First-principles data

## Ru (0001), bare, reaction Ru(dmbd)(CO)3 → C9H9O3Ru* + H* (by C-H scission; Ru(dmbd)(CO)3 = tricarbonyl(2,3-dimethylbutadiene)ruthenium) at a full inhibitor layer of butanal (bound by butanal → C4H7O* + ½ H2; 3.8 per nm²), less one molecule per cell,, simulation cell cross-section 1.57 nm²
r²SCAN+rVV10 results
qB(reacting Ru, TS) from Bader charge analysis: -0.03 e
qB(reacting C, TS) from Bader charge analysis: -0.14 e
qB(reacting H, TS) from Bader charge analysis: -0.04 e